Simulation summary

At the HSE06 on r²SCAN geometries level, an O atom (bonded to 1 Ga and 3 Zn; 2.89 Å from the defect) at an O vacancy holding two H (charge +2; as one H on metal and a hydroxyl; the missing O was bonded to 1 Ga and 2 Zn; nearest metals Ga at 2.1 Å, Zn at 2.2 Å, Zn at 2.5 Å, Zn at 3.3 Å and Ga at 3.9 Å) in amorphous InGaZnO4 with a low mass density of 5.53 g cm⁻³ (remark: such values missed their lab check; a learned potential made the glass) shows a C_Q(¹⁷O) of -1.30 MHz.